CdS (R3m), at 3 GPa; HSE; calculated band gap E<sub>g</sub>: 2.27 eV [experimental value: CdS (phase not stated) at ambient pressure: band gap = 2.4 eV (bulk macrocrystals)]